{"compound": "N diffusion along the coherent interface of Ir(111) with Ru(0001)", "system": "matched at 1:1 surface cells, rotated by 0°, Ru strained by 0.5% and 0.5%", "method": "DFT-PBEsol", "remark": "the same calculation in r2SCAN missed its lab check; an idealized interface", "activation energy for diffusion along [-101] (including any defect formation energy) [eV]": 1.57, "activation energy for diffusion along [1-21] (including any defect formation energy) [eV]": 1.57, "change in diffusion activation energy from bulk to boundary (direction of lowest activation energy) [eV]": -0.54, "lowest grain-boundary diffusion activation energy relative to bulk, including the segregation energy [eV]": -1.32}
{"compound": "amorphous phase of In-Ga-Zn-O with 2:1:2 cation stoichiometry", "system": "In atom (bonded to 5 O; to 6 O without the defect; 2.73 Å from the defect) at an O vacancy (charge +2; the missing O was bonded to 2 In, 1 Ga and 1 Zn; nearest metals Ga at 1.6 Å, Zn at 1.9 Å, In at 2.5 Å, In at 2.7 Å and In at 3.3 Å)", "method": "DFT-r2SCAN", "remark": "not checked against measurements; a learned potential made the glass; includes a lasting rearrangement of the glass; without the cell's charged background, about 0.2 eV higher per unit of positive charge; with the core hole its sign may differ", "initial-state In 1s binding energy relative to the average for indium in the defect-free film [eV]": -0.02, "initial-state In 1s core-level shift (CLS) from the same atom's binding energy in the pristine structure [eV]": 0.18}
{"compound": "rutile GeO2", "space_group": "P42/mnm", "system": "W on Ge's site, charge +1, spin 1/2, about D2h symmetry, nucleus: W with 6 O at 1.92 to 1.94 Å, part of the defect and with the most spin", "method": "PBEsol on HSE06 geometries", "net unpaired spin inside the atomic Voronoi polyhedron [electrons]": 0.685}
{"compound": "diamond cubic silicon", "system": "Cr-In pair (Cr_i–In_Si), charge +1, spin 2, about Cs symmetry, nucleus: Cr with 9 Si at 2.52 to 2.85 Å and 1 In at 2.61 Å, part of the defect and with the most spin", "method": "r2SCAN on HSE06 geometries", "remark": "transition-metal guests' couplings missed their lab check; the orbital term is left out, and may be large; in a test radical the isotropic part was over 25% off the all-electron value", "Fermi contact hyperfine coupling of ⁵³Cr [MHz]": 6.23, "chromium-53 anisotropic hyperfine coupling T (A∥ = a_iso + 2T) [MHz]": -2.09}
{"compound": "α-aluminium oxide", "space_group": "R-3c", "system": "Y-Mg pair (Y_Al–Mg_Al), charge 0, spin 1/2, about C1 symmetry, nucleus: O with 3 Al at 1.87 to 1.97 Å and 1 Mg at 2.30 Å, with the most spin", "method": "r2SCAN on HSE06 geometries", "eQV_zz/h at the ¹⁷O nucleus [MHz]": -8.30, "net unpaired spin inside the atomic Voronoi polyhedron [electrons]": 0.530}
{"compound": "Ge(100)-p(2×2) (clean, buckled dimers)", "system": "surface Ge atom (bonded to 3 Ge, and to N of the adsorbate; 0.5 Å below the adsorbate-free surface's top heavy atom; one of 3 alike) beside the adsorbed product of the step Sn(NMe2)4 → Sn(NMe2)3* + NMe2*, θ = 0.78 nm⁻²", "method": "r2SCAN on r2SCAN+rVV10 geometries", "remark": "the product may have lower forms", "Bader atomic charge q(Ge) in the electronic ground state [e]": 0.31, "Bader charge of Ge with the core hole (hole charge included) [e]": 0.10, "full span of initial-state Ge 3d5/2 XPS shifts within the set of like atoms (highest − lowest) [eV]": 0.48}
{"compound": "a-Ga-Zn-O (cation ratio Ga:Zn = 2:1)", "system": "Ga atom (bonded to 4 O; 3.76 Å from the defect) at an O vacancy holding one H (charge -1; as H on metal; the missing O was bonded to 2 Ga and 1 Zn; nearest metals Ga at 1.4 Å, Zn at 1.8 Å, Ga at 2.2 Å, Ga at 3.1 Å and Ga at 3.2 Å)", "method": "LAK on r2SCAN geometries", "remark": "such values missed their lab check; a learned potential made the glass; metals trap two of the electrons", "C_Q(⁷¹Ga) [MHz]": -24.3}
{"compound": "Cu(111) with 9.1 nm⁻² of Cl added to the clean surface", "system": "one impact of a neutral 25 eV Ar atom, normally incident, offset 0.1 Å from the centre of the widest interatomic gap at the top, straight-line path 0.09 Å from one Cu 0.5 Å below the top and 1.39 Å from a second Cu 2.5 Å below the top, Ts = 0 K, at maximum projectile force", "method": "r2SCAN molecular dynamics", "remark": "the total energy wasn't well conserved; one trajectory, not a mean", "projectile's kinetic energy [eV]": 1.88}
{"compound": "N2O* → NO* + N* on Ir(111) already carrying 7.8 × 10¹⁴ Cl adatoms/cm²", "system": "supercell area of 1.03 nm²", "method": "optB88-vdW//rev-vdW-DF2", "remark": "the same calculation in rev-vdW-DF2 missed its lab check on clean surfaces' barriers; the search may have missed a lower arrangement of the layer; an earlier saddle may be higher", "barrier height from the adsorbed reactant to the transition state [eV]": 0.97, "transition-state energy relative to the gas-phase reactant [eV]": 0.74}
{"compound": "one Si atom on free-standing graphene with a trivacancy", "method": "rev-vdW-DF2 on r2SCAN+rVV10 geometries", "remark": "r2SCAN+rVV10 missed the one such barrier measured; bonds of the sheet break open; the top is no saddle, but the path's highest minimum; only between two bound sites, not for getting free; leaving the opening costs more; partly strain, at r2SCAN+rVV10's lattice constant", "activation energy for crossing the sheet from the site where it lands [eV]": 0.00}
{"compound": "a-In-Ga-O (cation ratio In:Ga = 1:1)", "system": "In atom (neighbours O at 2.05, 2.10, 2.18, 2.25 and 2.30 Å; nearest metal Ga at 3.29 Å; 3.49 Å from the defect) at an O vacancy (charge +2; the missing O was bonded to 3 Ga; nearest metals Ga at 2.2 Å, Ga at 2.2 Å, Ga at 2.8 Å, Ga at 2.9 Å and Ga at 3.5 Å)", "method": "LAK on r2SCAN geometries", "remark": "such values missed their lab check, which had only other elements; a learned potential made the glass", "C_Q(¹¹⁵In) [MHz]": 149, "ηQ": 0.40}
{"compound": "bare GaSb(110) surface", "system": "reaction AsH2C(CH3)3(g) → AsHC(CH3)3* + H* (dissociative adsorption; AsHC(CH3)3 goes to the Ga atom and H to the Sb atom) at two bonded surface atoms (bare Ga and bare Sb), 1.58 nm² supercell", "method": "RPBE//r2SCAN+rVV10", "remark": "not checked against measurements", "ΔE_ads before reaction (negative if bound) [eV]": -0.05, "product energy referenced to the separated reactants [eV]": 0.22}
{"compound": "a bilayer of GaSe-type Ga2SSe (Se-Ga-Ga-S from the bottom) on PtSe2 in AbC CaaC stacking", "system": "sites lettered from the bottom, anions in capitals, strained to a common lattice", "method": "rev-vdW-DF2", "remark": "not checked against measurements; sensitive to the choice of valence shells", "energy relative to AbC AbbA stacking [meV per unit cell]": 75.04, "vertical distance between the nearest atomic planes of adjacent layers [Å]": 3.774}
{"compound": "zinc-blende ZnS", "space_group": "F-43m", "system": "Ir on the Zn site (Ir_Zn), under the most favourable growth conditions for the dopant, Δμ_Ir = 0 eV and Δμ_Zn = -1.12 eV relative to the elemental phases", "method": "r2SCAN with HSE06 band edges", "remark": "an unsure finite-size correction; not checked against measurements", "E_f(q = +3, EF = E_VBM) [eV]": 1.02}
{"compound": "titanium trialuminide", "space_group": "I4/mmm", "system": "free-standing [100] nanowire (d = 1.02 nm), D0₂₂ phase, 20 atoms per 1D cell, Al15Ti5, 300 K, j ∥ wire axis", "method": "RPBE on rescaled r2SCAN geometries", "remark": "not checked against measurements; functionals differ widely on its moments", "conductance in the ballistic limit [G₀]": 3.35, "ballistic conductance per unit cross-sectional area [×10¹⁵ S/m²]": 0.310, "(G_bal/A)/(G_bal/A)_bulk": 0.577, "σ/σ_bulk (same constant τ)": 0.303, "G↑/(G↑ + G↓) in the ballistic limit (↑ = majority spin) [%]": 44}
{"compound": "the reaction SiH3Cl* → SiH3* + Cl* on Co/Si-terminated CoSi(100) precovered with 1.9 (Cp) per nm²", "system": "1.56 nm² cell", "method": "r2SCAN+rVV10//rev-vdW-DF2", "remark": "not checked against measurements; it may split as it lands; the slab's lower magnetic state isn't used", "reaction energy for separately adsorbed reactants and products [eV]": -0.14}
{"compound": "Al(C2H5)F2 on Al-terminated Ni2Al3(10-11)", "method": "RPBE//rev-vdW-DF2", "remark": "the same calculation in rev-vdW-DF2 missed its lab check", "adsorption energy (negative values indicate binding) [eV]": -1.74, "formation energy relative to Al(s), CH4(g), HF(g) and H2(g) [eV]": -2.68}
{"compound": "reaction WH2Cp2* → WHCp2* + H* on W(110)", "method": "harmonic transition-state theory on RPBE//rev-vdW-DF2", "remark": "an adsorbate's ring lies on the surface, and has nearly left its metal; it probably has a faster way to split", "base-10 logarithm of the forward reaction rate constant in s⁻¹ at 200 °C": 11.7, "base-10 logarithm of the forward reaction rate constant in s⁻¹ at 300 °C": 12.0, "base-10 logarithm of the forward reaction rate constant in s⁻¹ at 400 °C": 12.3, "log10(k_rev/s⁻¹) at 300 °C, per site at unit coverages": 9.2}
{"compound": "ruthenium metal", "space_group": "P6_3/mmc", "system": "periodically ordered alloy containing 1 Li_Ru per 16 Ru lattice sites, electrically neutral P-6m2 cell of Ru15Li, tensile test along [0001], fully relaxed apart from the imposed strain", "method": "DFT-r2SCAN", "remark": "run without spin, though a magnetic state lies lower at the highest stress", "transverse strain perpendicular to the loading direction and to [2-1-10] at 1% tensile strain [%]": -0.2, "transverse strain perpendicular to the loading direction and to [2-1-10] at 2.5% tensile strain [%]": -0.6, "transverse strain perpendicular to the loading direction and to [2-1-10] at 5% tensile strain [%]": -1.1, "transverse strain perpendicular to the loading direction and to [2-1-10] at 7.5% tensile strain [%]": -1.5, "transverse strain perpendicular to the loading direction and to [2-1-10] at 10% tensile strain [%]": -1.9, "transverse strain perpendicular to the loading direction and to [2-1-10] at 12.5% tensile strain [%]": -2.3}
{"compound": "β-gallia", "space_group": "C2/m", "system": "Bi on the Ga site (Bi_Ga), charge +1, spin 1/2, on the Ga site with 6 O at a mean 2.00 Å, about Cs symmetry, nucleus: O with 2 Ga at 1.86 to 1.97 Å and 1 Bi at 2.14 Å, 2.14 Å from the atom with the most spin, mean of 2 alike", "method": "DFT-HSE06", "a_iso(¹⁷O) [MHz]": -67.0, "anisotropic part b of the ¹⁷O hyperfine interaction (A∥ = a_iso + 2b) [MHz]": -27.1, "eQV_zz/h at the ¹⁷O nucleus [MHz]": 5.44, "quadrupolar asymmetry parameter ηQ": 0.18, "net unpaired spin inside the atomic Voronoi polyhedron [electrons]": 0.156, "net s-electron spin within the atom's projector augmented-wave sphere [electrons]": 0.009}
{"compound": "α-quartz SiO2(10-10) with 7.6 vicinal silanols per nm²", "system": "band of the Si-O stretch of OH bonded to Si (mixed with the motion of the slab's own bonds; the 3rd highest in wavenumber of 3 such; one mode per cell) at the reacting site after the step O-H* + HfCl4 → O-HfCl3* + HCl, 1.3 nm² cell", "method": "DFT-PBEsol", "remark": "not checked against measurements; the product may have lower forms", "IR band intensity per simulation cell (electric field along the surface normal) [km/mol]": 3.6}
{"compound": "wurtzite gallium(III) nitride", "system": "Si-Be pair (Si_Ga–Be_Ga), charge 0, Cs symmetry, local vibrational mode: the highest of 9, mainly a stretch of N-Si", "method": "DFT-r2SCAN", "fraction of the mode's kinetic energy on one N atom 1.76 Å from the defect Si atom": 0.58, "fraction of the mode's kinetic energy localized on the defect's Si atom": 0.24, "fraction of the mode's kinetic energy localized on the defect's Be atom": 0.04, "angle of the mode eigenvector to the crystallographic c axis at the defect's silicon atom [degrees]": 75}
{"compound": "the aqueous conversion of [La(C3H2O4)2(H2O)7]⁻ (tricapped trigonal prismatic, singlet, ligand bound by 2 carboxyl O) to [La(C3H2O4)2(H2O)4]⁻ (dodecahedral, singlet, ligand bound by 4 carboxyl O)", "system": "balanced by liquid water; ligand, in any protonation state: malonate", "method": "ωB97M-V/SMD//B3LYP-D4 with 12 explicit outer waters and a learned potential's vibrations", "remark": "not checked against measurements; unsure by about 10 kJ/mol", "standard-state Gibbs free energy change (25 °C) [kJ/mol]": 24.0}
{"compound": "a shorted capacitor of tetragonal (P4mm) KNbO3 (001) between V(001) electrodes", "system": "16 cation planes thick, ending in NbO2 below and KO above, bcc V strained to fit the film, abrupt single-domain model, polarized away from the top interface", "method": "r2SCAN+rVV10", "remark": "not checked against measurements; the electrode is strained by up to 5.8%", "out-of-plane strain εzz in the middle of the film (vs. bulk at the same in-plane lattice constants) [%]": 0.2}
{"compound": "vitreous La2Si2O7", "system": "reaction La-O + CH3OH → La-OCH3 + H-O of one molecule with one La-O bond, one scissile bond of 2.16 Å chosen for a low-energy transition state and product, 6 O around the attacked La, 3 La around the leaving O at 127° and 138° to the scissile bond", "method": "r2SCAN+rVV10", "remark": "barely checked against measurements; a learned potential made the glass; other bonds change too; probably about 0.2 eV too low, to judge by coupled cluster on molecules; the search is unsure in glasses with a metal; the attacked bond doesn't fully break", "transition-state energy relative to the gas-phase molecule and pristine glass [eV]": -0.34}
{"compound": "nickel", "space_group": "Fm-3m", "system": "fully relaxed (111)[-1-12] shear deformation", "method": "DFT-PBEsol", "deformation energy (1.4% strain in shear) [meV per atom]": 0.6, "deformation energy (3.5% strain in shear) [meV per atom]": 3.5, "deformation energy (7% strain in shear) [meV per atom]": 14.7, "deformation energy (10.5% strain in shear) [meV per atom]": 33.7, "deformation energy (14% strain in shear) [meV per atom]": 60.1}
{"compound": "H_i in a-In-Sn-O (In:Sn = 5:1)", "system": "sample #2, 155 atoms", "method": "r2SCAN + transition-state theory", "remark": "a learned potential made the glass; not checked against measurements", "ratio of proton to deuteron diffusivity at 100 °C": 1.8, "ratio of proton to deuteron diffusivity at 200 °C": 1.6, "ratio of proton to deuteron diffusivity at 300 °C": 1.5, "ratio of proton to deuteron diffusivity at 400 °C": 1.5}
{"compound": "reaction Si3H8* → SiH3SiH2SiH2* + H* on Si-terminated IrSi(011) (axes b < a < c) precovered with 2.5 CH2CHCH2 per nm²", "system": "supercell area of 1.57 nm²", "method": "harmonic transition-state theory on optB88-vdW//rev-vdW-DF2", "remark": "the same calculation in rev-vdW-DF2 missed its lab check on clean surfaces' barriers; the layer rearranges into a higher form than its reference, and a lower one may exist; an adsorbate has partly split; an adsorbed state may be short-lived; the saddle has no imaginary mode on a rigid slab; the saddle is mainly another motion than the bond's breaking", "log10(k_rev/s⁻¹) at 300 °C, per site at unit coverages": 1.1}
{"compound": "rhombohedral perovskite lanthanum aluminum oxide", "system": "vanadium on the Al site, lowest formation energy configuration for each q", "method": "DD-r2SCAN", "remark": "rough, as the host's stress is far from linear; not checked against measurements", "pressure coefficient of the (+2/+1) charge transition level with respect to the valence band edge [meV/GPa]": 7, "d[EC − ε(+2/+1)]/dP [meV/GPa]": -16}
{"compound": "MoO2F2* → MoOF2* + O* on Mo(110) already carrying 10.7 × 10¹⁴ Si adatoms/cm²", "system": "supercell area of 1.12 nm²", "method": "rev-vdW-DF2", "remark": "the barrier may be too high, as the path starts above the reactants' lowest state", "Mo–O distance in the transition state, breaking bond [Å]": 2.70, "transition-state imaginary-mode wavenumber with immobile slab atoms, sign dropped [1/cm]": 44, "q_Bader(ads) at the TS [e]": -2.20, "zero-point vibrational energy correction to the forward reaction barrier [eV]": -0.04}
{"compound": "a-In-Zn-O (cation ratio In:Zn = 1:5)", "system": "O atom (bonded to 1 In and 3 Zn; 2.91 Å from the defect) at an O vacancy holding one H (charge -1; as H on metal; the missing O was bonded to 1 In and 3 Zn; nearest metals Zn at 1.6 Å, Zn at 1.9 Å, In at 2.1 Å, Zn at 2.5 Å and Zn at 3.1 Å)", "method": "LAK on r2SCAN geometries", "remark": "such values missed their lab check; a learned potential made the glass; it may ionize in a larger cell; metals trap two of the electrons, and in HSE06 such forms are almost never as stable as charge +1", "¹⁷O QCC (C_Q) [MHz]": 2.47}
{"compound": "amorphous phase of In-Ga-Zn-O with 3:2:1 cation stoichiometry", "system": "metal with a share of the trapped electrons at an O vacancy holding one H (charge -1; with two electrons trapped on metals)", "method": "HSE06 ΔSCF on r2SCAN geometries", "remark": "not checked against measurements; a learned potential made the glass; without the cell's charged background, about 0.2 eV higher per unit of positive charge; most sites may ionize in a larger cell; some sites include a lasting rearrangement of the glass; most sites are probably less stable than at charge +1", "Ga 2p ⟨ΔEb⟩ over 18 Ga sites (zero at the mean Ga binding energy of the film without defects) [eV]": -0.48, "Ga 2p CLS (min. of 18 Ga sites, site BE minus average Ga BE in the defect-free film) [eV]": -0.98, "Eb(Ga 2p, highest of 18 Ga sites) − Eb(Ga 2p, defect-free film mean) [eV]": 0.08, "ΔEB(Ga 2p) relative to the Ga average in the defect-free film (mean of the 13 sites coordinated to 3 O) [eV]": -0.56, "ΔEB(Ga 2p) relative to the Ga average in the defect-free film (mean of the 3 sites coordinated to 4 O) [eV]": -0.15, "In 3d ⟨ΔEb⟩ over 39 In sites (zero at the mean In binding energy of the film without defects) [eV]": -0.49}